{"compound": "SnGe6Si", "space_group": "I-42m", "method": "r2SCAN+rVV10", "bulk elastic modulus [GPa]": 72}
{"compound": "Dion–Jacobson layered perovskite CsBa2Ta3O10", "method": "r2SCAN", "bulk elastic modulus [GPa]": 98}
{"compound": "Ag4Cd2Al3", "space_group": "R3m", "method": "PBEsol", "bulk elastic modulus [GPa]": 97}